First-principles data

According to an optimally tuned hybrid (PBE-based), chalcopyrite CuBSe2 in I-42d has a tuned fraction of short-range exact exchange of 26.1 % and a spread of the Wannier function used for tuning of 3.94 Å².
At the an optimally tuned hybrid (PBE-based) level, MgCdSe2 in P-4m2 shows a tuned fraction of short-range exact exchange of 37.5 % and a spread of the Wannier function used for tuning of 2.71 Å².
According to an optimally tuned hybrid (PBE-based), Ba2WO5 in P1 has a tuned fraction of short-range exact exchange of 24.2 % and a spread of the Wannier function used for tuning of 2.68 Å².
At the an optimally tuned hybrid (PBE-based) level, Tl2SnSb2Se6 in P-3 shows a tuned fraction of short-range exact exchange of 23.5 % and a spread of the Wannier function used for tuning of 3.80 Å².
At the an optimally tuned hybrid (PBE-based) level, triclinic Bi7Ta3O18 in No. 1 shows a tuned fraction of short-range exact exchange of 17.2 % and a spread of the Wannier function used for tuning of 1.76 Å².
According to an optimally tuned hybrid (PBE-based), ferroelectric LiTaO3 in No. 161 has a tuned fraction of short-range exact exchange of 25.6 % and a spread of the Wannier function used for tuning of 1.07 Å².
At the an optimally tuned hybrid (PBE-based) level, hexagonal CaIn2P2 in No. 194 shows a tuned fraction of short-range exact exchange of 19.8 % and a spread of the Wannier function used for tuning of 3.44 Å².
According to an optimally tuned hybrid (PBE-based), CuZn2AlTe4 in I-42m has a tuned fraction of short-range exact exchange of 34.1 % and a spread of the Wannier function used for tuning of 3.41 Å².
At the an optimally tuned hybrid (PBE-based) level, chalcopyrite CuGaS2 in I-42d shows a tuned fraction of short-range exact exchange of 25.7 % and a spread of the Wannier function used for tuning of 3.21 Å².
At the an optimally tuned hybrid (PBE-based) level, tetragonal CaHgZn2S4 in No. 121 shows a tuned fraction of short-range exact exchange of 30.5 % and a spread of the Wannier function used for tuning of 2.43 Å².
According to an optimally tuned hybrid (PBE-based), monoclinic Hg2Zn2TeSe3 in No. 5 has a tuned fraction of short-range exact exchange of 29.5 % and a spread of the Wannier function used for tuning of 3.87 Å².